Computed values

Task: estimate the r2SCAN result for the (1 0 0) SrLaZnTaO6 surface (Pc).
Answer: surface energy σ 1.2 J/m2

Q: What does r2SCAN give for the (01-13) surface of Hf2Zr6N (P-3m1)?
A: The surface energy σ is 1.8 J/m2.

Q: What does r2SCAN give for the (0 0 1) HfZrFe2Ru2Si2 surface (P-4m2) (ISPIN = 1) (remark: may be polar)?
A: The surface energy σ is 2.7 J/m2.

Q: What does r2SCAN give for the (0 1 0) LiMnPd14S16 surface (Cm)?
A: The surface energy σ is 1.1 J/m2.